DFT results

Within r²SCAN, H2 O13 Ti6 (No. 12) is found to have a wavenumber of the highest-lying longitudinal polar phonon of 3595 cm⁻¹.
Within r2SCAN+rVV10 and r2SCAN, inverse perovskite Sr<sub>3</sub>GeO (No. 62) is found to have a mean energy of the longitudinal polar phonons of 25 meV.